Simulation summary

* Mg3Au (space group No. 194), (10-12) face: r2SCAN meta-GGA surface energy 0.96 J/m²
* NbMoAs2S4 (space group P2/m), (001) surface: r2SCAN meta-GGA surface energy 0.05 J/m²
* ZnMo2S7 (space group No. 113), (100) face: r2SCAN+rVV10 surface energy 0.29 J/m²
* LiAgO2 (space group No. 12), (100) face: r2SCAN+rVV10 surface energy 0.64 J/m²
* RaSeS (space group No. 2), (11-2) face: r2SCAN+rVV10 surface energy 0.32 J/m²
* D03 LaMg3, (110) face: DFT (PBE) surface energy 0.83 J/m²
* BaLaNi2N2 (space group No. 31), (010) face, NSP calculation: r2SCAN meta-GGA surface energy 0.43 J/m²
* KYTh3As5 (space group No. 160), (0001) face: r2SCAN meta-GGA surface energy 0.50 J/m²
* ZrMoP (space group No. 189), (11-20) face: DFT (PBE) surface energy 2.36 J/m²
* LaCo2B2C (space group No. 139), (001) face: r2SCAN meta-GGA surface energy 1.72 J/m²
* CaScPd2 (space group Fm-3m), (331) surface: r2SCAN+rVV10 surface energy 1.18 J/m²
* C11b TaNi2, (103) face, NSP calculation: DFT (PBE) surface energy 2.63 J/m²
* CsPaO3 (space group No. 148), (0001) face: r2SCAN+rVV10 surface energy 0.24 J/m²
* Cd3I2 (space group No. 164), (01-11) face: r2SCAN+rVV10 surface energy 0.03 J/m²
* TbBS3 (space group No. 33), (110) face: r2SCAN meta-GGA surface energy 0.58 J/m²
* Pd2Pt2SeS3 (space group No. 115), (100) face: r2SCAN+rVV10 surface energy 1.05 J/m²
* Li2Sr2Ta3O10 (space group No. 139), (103) face: r2SCAN meta-GGA surface energy 1.08 J/m²
* Ba2PdAu (space group No. 38), (001) face: r2SCAN meta-GGA surface energy 0.33 J/m²
* Zn2NBr (space group No. 33), (011) face: r2SCAN+rVV10 surface energy 0.78 J/m²
* CsSc4Ru2Te2 (space group No. 123), (001) face: DFT (PBE) surface energy 0.19 J/m²
* famatinite (Cu3SbS4), (110) face: r2SCAN meta-GGA surface energy 0.34 J/m²
* HfZr2 (space group No. 12), (201) face: r2SCAN meta-GGA surface energy 1.88 J/m²
* Sr2CuNiN2 (space group No. 11), (001) face: r2SCAN meta-GGA surface energy 1.35 J/m²
* La2Os2Cl (space group No. 187), (0001) face: r2SCAN meta-GGA surface energy 0.15 J/m²